DFT results

Calculations on a C atom (bonded to H and 2 C; one of 2 alike) of intact adsorbed NiCp2 on bare RuAl(110) (coverage 1.00 per nm²) with PBEsol ΔSCF on r²SCAN+rVV10 geometries (remark: its lab check passed, but had no case like this; partly dissociated, with a bond stretched by over 18%) yield a core-level C 1s binding energy (from the Fermi level, calibrated to one measured line) of 283.86 eV. With PBEsol ΔSCF on r²SCAN+rVV10 geometries, we obtain for a C atom (in C7H10Pt; bonded to 3 C and Pt) of reacted Pt(MeCp)Me3 (split into C7H10Pt (on Co) and 2 × CH3 (on Co)) on clean Co(0001) surface (adsorbate coverage of 1.19 per nm²) (remark: its lab check passed, but had no case like this; other products may be lower) a core-level C 1s binding energy (from the Fermi level, calibrated to one measured line) of 284.40 eV.